[ωB97X-D3(BJ)] exit-channel complex of the protolysis NiClI(g) + HI(g) → NiI2(g) + HCl(g), triplet spin state: Ni–Cl distance (bond broken in the reaction) = 2.42 angstrom, Mayer bond order for the nickel–chlorine bond that undergoes cleavage in the reaction = 0.39, H–I distance (bond broken in the reaction) = 4.72 angstrom, Mayer bond order for the hydrogen–iodine bond that undergoes cleavage in the reaction = 0.00, d(Ni–I) for the bond formed by the reaction = 2.42 angstrom, Mayer bond order (MBO) of the Ni–I bond created during the reaction = 1.20